Computed values

model SiOCH: methylated a-SiO2, 2.8 Si-CH3 nm⁻², 1.4 OH nm⁻², reaction O-H* + Ta(NMe2)5 → O-Ta(NMe2)4* + HNMe2 (Ta(NMe2)5 = pentakis(dimethylamido)tantalum), slab cell with a surface area of 1.45 nm² / r²SCAN+rVV10 (remark: one patch of a glass that a learned potential made; the slab may have a lower form) / Bader charge of the reacting O atom at the transition state -1.55 e / Bader charge of the reacting H atom at the transition state 0.59 e / Bader charge of the reacting Ta atom at the transition state 2.63 e / Bader charge of the reacting N atom at the transition state -1.22 e
OH-terminated amorphous Ta2O5 (4.7 OH nm⁻²), reaction O-H* + hexyne → O-(hexyne·H)* (hexyne = 3-hexyne), slab cell with a surface area of 1.27 nm² / r²SCAN+rVV10 (remark: one patch of a glass that a learned potential made; the saddle may be that of another motion; the slab has a lower form) / Bader charge of the reacting O atom at the transition state -1.07 e / Bader charge of the reacting H atom at the transition state 0.27 e